Calculated properties

* Ir2 Ni1 Pt1 (Pmm2, orthorhombic): optB88-vdW (remark: doubtful: it includes the strain energy of another functional's geometry) ΔE relative to I4̄m2 -2.85 meV/atom
* Co2 Fe1 Rh1 (Pmm2, orthorhombic): r2SCAN (remark: not the ground state; doubtful: it includes the strain energy of another functional's geometry) ΔE relative to I4̄m2 13.03 meV/atom